monazite-type praseodymium phosphate, 600 K by r²SCAN => κ$_L$ ∥ a (within one 100 nm grain) 2.2 W m-1 K-1, κ$_L$ along b in a single 100 nm grain 1.7 W m-1 K-1, lattice contribution to the thermal conductivity along c within one grain of size 100 nm 2.0 W m-1 K-1
TiGe in Pnma, no. 62 by r²SCAN => ω$_p$ 2.0 eV, rms Fermi velocity 0.36 ×10⁶ m/s, N_↑(E$_F$) + N_↓(E$_F$) 0.18 per eV per atom, λ$_{ep}$ 0.11, electron–phonon transport coupling constant λ$_{tr}$ 0.11, median phonon energy weighted by α_tr²F(ω)/ω 24 meV
KCu$_4$Se$_3$ in P4/mmm, no. 123 by r²SCAN => energy of the highest-frequency phonon mode 26 meV
ordered Cd$_{0.25}$Zn$_{0.75}$O in P3m1, no. 156, electrons as charge carriers by r2SCAN + SOC (remark: The undoped crystal's own electrons and holes change the coefficient by 10 μV/K or more up to 10¹⁸ per cm³ at 900 K, and the second set's often at heavier doping and lower temperature too. Those values hang on the gap, and on giving electrons and holes the same relaxation time. r2SCAN usually makes a gap too narrow. HSE06 gives these bands a gap of 1.70 eV) => Seebeck coefficient α for a doping density of 1e+18/cm³ at 900 K -285 μV/K, Seebeck coefficient α for a doping density of 1e+19/cm³ at 900 K -218 μV/K, Seebeck coefficient α for a doping density of 1e+20/cm³ at 900 K -87 μV/K
Ag$_2$GeS$_3$ in Cmc2$_1$, no. 36, electrons as charge carriers by HSE06 + SOC => Seebeck coefficient α for a doping density of 1e+18/cm³ at 300 K -294 μV/K, Seebeck coefficient α for a doping density of 1e+19/cm³ at 300 K -122 μV/K, Seebeck coefficient α for a doping density of 1e+20/cm³ at 300 K -33 μV/K
HgGa$_2$Se$_2$ in R-3m, no. 166 by r2SCAN+rVV10 (remark: At 298 K the displacement of Hg is too large for harmonic theory to hold) => root-mean-square displacement of Hg along one axis at 0 K 0.073 Å, root-mean-square displacement of Ga along one axis at 0 K 0.046 Å, root-mean-square displacement of Se along one axis at 0 K 0.045 Å
cubic F6NaRb2Rh in No. 225, for T = 300 K by r²SCAN => force from third-order IFCs as % of that from second-order IFCs at classical thermal displacements 21, 100 × τ$_{4ph}$⁻¹/τ$_{total}$⁻¹ for heat-carrying modes 26, tunnelling contribution as a percentage of thermal conductivity 11
aluminum tantalate (AlTaO$_4$) in I4$_1$md, no. 109, 300 K by r²SCAN => 50% quantile of the κ$_L$-weighted phonon frequency distribution 75 cm^-1, 90% quantile of the κ$_L$-weighted phonon frequency distribution 237 cm^-1